Simulation summary

With DFT-PBEsol, we obtain for Fe3Nb3SO11 (P1) (far pair) (remark: not the ground state) a unit cell dimension a of 7.949 angstrom, a unit-cell edge length b of 8.102 angstrom, a cell length c of 8.461 angstrom and a d_min(S–S) of 3.808 angstrom.
Calculations on Cu₂AlGaS₄ (C2) with hybrid DFT (HSE06) yield a unit cell dimension a of 7.572 angstrom, a unit-cell edge length b of 10.49 angstrom, a cell length c of 5.353 angstrom, a ρ of 3.889 g cm⁻³, a ⟨d_NN⟩ of 2.283 angstrom and an average distance from Al to its 4 nearest neighbors of 2.263 angstrom.
With DFT (r2SCAN), we obtain for Mg substituting for Ti in TiCu2 (P6/mmm) (1 in 9) a unit cell dimension a of 4.218 angstrom, a cell length c of 2.553 angstrom, an average nearest-neighbor distance at the 14-coordinate dopant site of 2.737 angstrom and a ΔV/V (per-atom volumes) of 1.143 %.
With r2SCAN+D3(BJ), we obtain for As substituting for Te (site 2 of 4) in TaWS2Te2 (P3m1) (1 in 12) a unit cell dimension a of 3.361 angstrom, a cell length c of 26.61 angstrom, an average nearest-neighbor distance at the 3-coordinate dopant site of 2.614 angstrom and a ΔV/V (per-atom volumes) of -1.350 %.
Calculations on an Al-on-Ga substitution in ZrCu₂Ga (Fm3̄m) (1 out of 8) with DFT (r2SCAN) yield a unit cell dimension a of 6.184 angstrom, an average nearest-neighbor distance at the 8-coordinate dopant site of 2.650 angstrom and a ΔV/V (per-atom volumes) of 0.143 %.
Calculations on YCsSe₂ (R3̄m) with DFT-PBEsol yield a unit cell dimension a of 4.187 angstrom, a cell length c of 24.68 angstrom, a ρ of 5.049 g cm⁻³, a ⟨d_NN⟩ of 3.033 angstrom and an average distance from Y to its 6 nearest neighbors of 2.869 angstrom.
Calculations on In₂GaBAs₄ (Pmm2) with DFT (r2SCAN) yield a unit cell dimension a of 3.967 angstrom, a unit-cell edge length b of 7.954 angstrom and a cell length c of 5.807 angstrom.
Calculations on an O-on-Se substitution (site 6 of 6) in Hf₄SSe₆Te (P3m1) (1 out of 24) with r2SCAN+D3(BJ) yield a unit cell dimension a of 3.738 angstrom, a cell length c of 25.03 angstrom, an average nearest-neighbor distance at the 3-coordinate dopant site of 2.130 angstrom and a ΔV/V (per-atom volumes) of -1.036 %.